First-principles data

optB88-vdW//r²SCAN+rVV10 gives the reaction [C4H12NSi]* + Mo(NMe2)4 → NMe2* + [C4H12NSi]Mo(NMe2)3* (Mo(NMe2)4 = tetrakis(dimethylamido)molybdenum) at a full inhibitor layer of bis(dimethylamino)dimethylsilane (bound by SiMe2(NMe2)2 → SiC4H12N* + C2H6N*; 1.3 per nm²) on clean W(110) (1.48 nm² supercell) (remark: not checked against measurements; from a constrained structure, not a true saddle) a transition-state energy referenced to the reactants at infinite separation of 3.02 eV and an activation energy from the adsorbed state of 3.86 eV.
HSE06+rVV10 on r²SCAN+rVV10 geometries predicts that one Mo atom on free-standing monolayer 1H-WS2 with one W vacancy (remark: the same calculation in r2SCAN+rVV10 missed its lab check) has an E$_{bind}$ at the most favourable binding site, free-atom reference, positive when bound of 13.76 eV and an energy of the most strongly bound site measured from the adatom state on the pristine sheet of -12.97 eV.
DFT-PBEsol gives $\mathrm{Sb_{i}}$ in zinc blende SiGe (F$\bar{4}$3m) (alloy with ordered site occupancies, in the most stable geometry found along its diffusion pathway) (remark: a rival form or path lies close; not checked against measurements) a lowest of the three principal elastic dipole components, charge -1, Fermi level pinned to the VBM (positive = lattice dilation) of 4.6 eV, a middle principal elastic dipole moment at charge -1, Fermi level at VBM (sign convention: positive expands the crystal) of 5.2 eV and a highest principal component of the elastic dipole tensor, P$_{max}$ (charge state -1, Fermi level at the valence band maximum, positive for expansion of the host) of 26.5 eV.
ωB97X-D3(BJ) predicts that gaseous CH2FCl (name: chlorofluoromethane) has an angle subtended at C by two H atoms of 112 °.
ωB97X-D3(BJ) predicts that gaseous YCl3(NH3) (name: amminetrichloroyttrium) has a net atomic charge of yttrium in the Hirshfeld scheme of 0.67 e, a net charge on each Cl atom from Hirshfeld population analysis of -0.32 e and a Hirshfeld ligand charge q(NH₃) of 0.30 e.
r²SCAN+rVV10 predicts that polar o-Hf$_{0.5}$Zr$_{0.5}$O$_2$ with 6.25% of the cations replaced by Ti ((001) thin film, in-plane biaxial strain -1%, one Hf$_{15}$Zr$_{15}$Ti$_2$O$_{64}$ quasirandom supercell, homogeneous ferroelectric switching along the Pbcm path in which O²⁻ penetrates the cation planes) (remark: this method missed its lab check; real films switch at far lower fields) has an E$_c$ (intrinsic, max. path slope, forward) of 15.0 MV/cm and an intrinsic E$_c$ from the steepest slope of the path (backward) of 15.1 MV/cm.
PBE0-D3(BJ)//ωB97X-D3(BJ) gives the dissociation of gaseous MoO(OH)$_2$ into MoO(OH) and OH (remark: not checked against measurements; a ground state's spin is unsure) a ΔE$_{diss}$(0 K) of 4.28 eV.
DFT-r2SCAN predicts that a Ga atom (bonded to 4 O; 3.41 Å from the defect) at an O vacancy holding one H (charge +1; as H on metal; the missing O was bonded to 2 Ga and 2 Zn; nearest metals Zn at 1.6 Å, Zn at 2.2 Å, Ga at 2.3 Å, Ga at 2.6 Å and Ga at 3.5 Å) in amorphous InGaZnO4 (cooled at 3 K/ps) (remark: not checked against measurements; a learned potential made the glass; without the cell's charged background, about 0.2 eV higher per unit of positive charge; with the core hole its sign may differ) has an initial-state Ga 1s core-level binding energy shift relative to the Ga average in the defect-free film of 0.27 eV and an initial-state contribution to the Ga 1s binding energy shift, referenced to the same atom with no defect present of 0.00 eV.
DFT-r2SCAN gives a regular O atom near the interface of amorphous Al2O3 on bixbyite In2O3(001) (5.2 Å into the amorphous Al2O3 from interface 1, total charge +1, reaction: among the atoms of O-H, a step that breaks Al-O, Al-O and O-H and forms In-O, Al-O, Al-O, Al-O and O-H) (remark: one path at one site in one model; a more direct path may be much lower; not checked against measurements) a forward reaction barrier of 1.23 eV and a reverse barrier of 1.73 eV.
r²SCAN+rVV10 predicts that a free-standing (101) film of 8 cation layers cut from tetragonal (P42/nmc) HfO2 (indexed on a 3.6 × 3.6 × 5.2 Å cell, bare) (remark: not checked against measurements; the k-mesh can miss a band edge) has an energy from the valence band maximum to the vacuum level (average of both surfaces) of 7.15 eV, an electron affinity χ (two-surface average) of 2.42 eV and a computed E$_g$ (counting any surface states) of 4.74 eV.
ωB97M(2)//PBE0-D3(BJ) gives the gas-phase reaction SiH3Et → SiH2Et + H a bond dissociation enthalpy (BDE) at 298 K of 389.3 kJ mol⁻¹.
rev-vdW-DF2//r²SCAN+rVV10 gives the reaction [C5H7O2]* + Ru(tmm)(CO)3 → [C5H7O2]Ru(tmm)(CO)2* + CO (Ru(tmm)(CO)3 = tricarbonyl(trimethylenemethane)ruthenium) at a full inhibitor layer of acetylacetone (enol) (bound by Hacac → C5H7O2* + ½ H2; 3.4 per nm²) on TiN(100) (clean surface) (1.78 nm² supercell) (remark: not checked against measurements; from a constrained structure, not a true saddle) a transition-state energy referenced to the reactants at infinite separation of 4.99 eV.
r²SCAN+rVV10 gives Mo(CO)6 adsorbed on a full inhibitor layer of benzenethiol (bound by PhSH → C6H5* + S* + ½ H2; 2.0 per nm²), less one molecule per cell, on clean Mo(110) (1.54 nm² supercell) (remark: not checked against measurements; the adsorbed molecule has taken so much charge that it has all but reacted) an adsorption energy for molecular (undissociated) adsorption, negative if favourable of -5.08 eV.
ωB97M(2)//PBE0-D3(BJ) predicts that the gas-phase reaction AsH2(SiH3) → AsH2 + SiH3 has a bond dissociation enthalpy (BDE) at 298 K of 276.6 kJ mol⁻¹.
ωB97X-D3(BJ) predicts that gaseous SbH2(vinyl)⁻ (doublet, anion of: dihydrido(vinyl)antimony) (remark: the ion is at best metastable) has a shortest centre–ligand Sb–H bond distance of 1.843 Å, a max. central atom-ligand distance d(Sb-H) of 1.853 Å, a distance from central Sb to ligand C of 2.158 Å, a smallest ∠(C–Sb–H) of 83 °, a widest C–Sb–H angle of 84 ° and an angle subtended at Sb by two H atoms of 131 °.
r²SCAN ΔSCF on r²SCAN+rVV10 geometries predicts that a C atom (in C4H8O; bonded to 2 H and 2 C; one of 2 alike) of reacted butanal (inserted into a surface Si-N bond) on a-Si$_3$N$_4$ surface at coverages of 4.3 nm⁻² for NH$_2$ and 4.3 nm⁻² for NH (adsorbed at an areal density of 0.86/nm²) (remark: not checked against measurements; one small patch, and a learned potential made the glass; the surface is metastable, as it has a lower form; other products may be lower) has a core-level C 1s binding-energy shift (relative to C bonded to 2 H and 2 C in gaseous butanal, 1.50 and 1.52 Å from its heavy neighbours) of -2.07 eV, an initial-state part of the C 1s shift (relative to C bonded to 2 H and 2 C in gaseous butanal, 1.50 and 1.52 Å from its heavy neighbours) of -0.93 eV and a final-state (screening) part of the C 1s shift (relative to C bonded to 2 H and 2 C in gaseous butanal, 1.50 and 1.52 Å from its heavy neighbours) of -1.14 eV.
r²SCAN-D4//ωB97X-D3(BJ) predicts that the gas-phase dissociative electron attachment e⁻ + HfCl4(PMe3) → HfCl4⁻ + PMe3 (remark: not checked against measurements) has a thermochemical onset at 0 K of -0.08 eV.
PBEsol + Boltzmann transport with a constant mean free path predicts that Lu2Ni2Al (Immm) (r2SCAN structure, axes a < b < c) (remark: the same calculation in r2SCAN missed its lab check; so anisotropic that a polycrystal's value can lie far from the mean) has a 295 K ordinary Hall coeff. (low field, B along a, − for electrons, + for holes) of -2.25 ×10⁻¹⁰ m³/C, an ordinary Hall coefficient R$_0$ at 295 K in a weak field parallel to b (negative for electron-like carriers) of 2.87 ×10⁻¹⁰ m³/C, a 295 K low-field ordinary Hall coefficient (B along c, electrons negative, holes positive) of 1.90 ×10⁻¹⁰ m³/C and an ordinary Hall effect (OHE) coefficient averaged over orientations at 295 K (weak field, negative for electrons) of 0.841 ×10⁻¹⁰ m³/C.
r²SCAN+rVV10 predicts that wurtzite Al0.67Sc0.33N with Gd on 8.33% of the cation sites (stress-free, one quasi-random Al28Sc16Gd4N48 cell, lowest unconstrained path found for polarization reversal in 48 formula units) (remark: not checked against measurements) has a ferroelectric switching barrier of 62.6 meV per formula unit.
r²SCAN+rVV10 gives monoclinic (P21/c) ZrO2 with Be on 3.12% of the cation sites and compensating vacancies on 1.56% of the O sites (clamped to the polar phase's (001) plane at -2% biaxial strain, in its own lowest orientation, one quasi-random Zr31BeO63 cell) an average dynamical charge of Be, Born (transverse) of 2.01 e, an average dynamical charge of Zr, Born (transverse) of 5.29 e and an average dynamical charge of O, Born (transverse) of -2.63 e.
DFT (LDA) predicts that a bilayer of PtSSe (S-Pt-Se from the bottom) on H-MoTe2 sliding from AbA BcA to AbA CaB stacking (sites lettered from the bottom, anions in capitals, strained to a common lattice) (remark: not checked against measurements; the LDA lacks long-range dispersion) has an interlayer binding energy (in AbA BcA stacking) of 17.91 meV/Å².
optB88-vdW//rev-vdW-DF2 gives loss of one H atom from adsorbed SiH$_3$ to the surface, forming SiH$_2$* and H*, on Si-terminated WSi$_2$(112) in the tetragonal phase (remark: the same calculation in rev-vdW-DF2 missed its lab check; no saddle, as the path falls straight to the products) a ΔE$_{max}$ of the proposed path vs. adsorbed reactant of 0.38 eV.
rev-vdW-DF2//r²SCAN+rVV10 predicts that the reaction HfI2* + F* + SiI4(g) → HfI3* + SiFI3(g) at a top Hf atom (originally bonded to 6 F) on HfF$_4$(100) slab (1.52 nm² surface cell) (remark: not checked against measurements; a state may be metastable) has a ΔE$_{uptake}$ of the ligand of 0.49 eV.
rev-vdW-DF2//r²SCAN+rVV10 predicts that the removal of one surface atom as SiCl4(g) on (101) surface of α-cristobalite SiO$_2$ with 4.9 single silanols per nm², after replacing 4.9 OH per nm² with Cl (1.63 nm² surface cell) (remark: not checked against measurements; an upper bound) has an E$_{rem}$, lowest value among the sites found, any ligands sourced from the surface of 12.37 eV.